Computed values

formula & symmetry & system & method & remark & defect formation energy [eV] \\
\hline
MgRuAs & Pnma & neutral vacancy on the As sublattice, supercell size: 24 atoms, reference: pure elements & r2SCAN+SOC & doubtful: it includes the strain energy of another functional's geometry & 2.88 \\
Cd8Se7Te & Pm & neutral antisite Te on the Se sublattice (site 2 of 5), supercell size: 32 atoms, reference: pure elements & HSE06 & - & 0.39 \\
BaAgZn2 & R3m & neutral antisite Zn on the Ag sublattice, supercell size: 32 atoms, reference: pure elements & SevenNet-l3i5 (machine-learned potential) & - & 0.00 \\
TiPbO4 & I41md & neutral vacancy on the O sublattice (next to 1 Pb and 2 Ti), supercell size: 24 atoms, reference: pure elements & LDA & doubtful: it includes the strain energy of another functional's geometry & 1.92 \\
ZrCu9Zn2 & C2/m & neutral antisite Zr on the Zn sublattice, supercell size: 36 atoms, reference: pure elements & PET-OMAD-S (machine-learned potential) & - & -1.04 \\
SnZnSe2 & P63mc & neutral vacancy on the Sn sublattice, supercell size: 32 atoms, reference: pure elements & LDA & doubtful: it includes the strain energy of another functional's geometry & 2.06 \\
SrPd2Ga & P63/mmc & neutral H interstitial, 32-atom cell, from the pure elements & PBEsol & - & -0.59 \\
AuAg5In2 & Pbam & neutral vacancy on the In sublattice, supercell size: 32 atoms, reference: pure elements & LDA & doubtful: it includes the strain energy of another functional's geometry & 1.81 \\
Ba2AgZn3 & Fmmm & neutral vacancy on the Ba sublattice (next to 2 Ag and 10 Zn), supercell size: 24 atoms, reference: pure elements & WC & doubtful: it includes the strain energy of another functional's geometry & 4.41 \\
Ca2Au3Ga4Al & P-4m2 & neutral O interstitial, supercell size: 30 atoms, reference: pure elements & WC & doubtful: it includes the strain energy of another functional's geometry & -3.25 \\
VRh3 & P63/mmc & neutral vacancy on the Rh sublattice, 24-site supercell, μ_V at the V-rich limit & r2SCAN+SOC & - & 1.98 \\
Hf2TiTaN & P4/mmm & neutral antisite Ta on the Ti sublattice, supercell size: 30 atoms, reference: pure elements & vdW-DF & doubtful: it includes the strain energy of another functional's geometry & 0.64 \\
NbWGeSi3 & P4mm & neutral W-on-Nb antisite, 24-atom cell, from the pure elements & SevenNet-0 (machine-learned potential) & - & 0.55 \\
Fe5Co3B4 & Cm & neutral vacancy on the B sublattice (next to 2 B, 1 Co and 7 Fe), supercell size: 36 atoms, reference: pure elements & r2SCAN+rVV10 & doubtful: it includes the strain energy of another functional's geometry & 1.47 \\
Ba6AgN & R-3 & neutral B interstitial, supercell size: 32 atoms, reference: pure elements & r²SCAN & - & -0.45 \\
Rh5GaS8 & F222 & neutral antisite Ga on the Rh sublattice (6-fold site), supercell size: 28 atoms, reference: pure elements & HSE06 & doubtful: it includes the strain energy of another functional's geometry & -0.47 \\